Simulation summary

[TPSS] NbZrHf₂N₄ in Pmmm, no. 47: calculated energy gap = 0.0 eV
[r2SCAN+D3(BJ)-ATM] CdCa₃O₄ in Pmmm, no. 47, biaxial ε∥ = -1%, (001) plane: calculated energy gap = 2.9 eV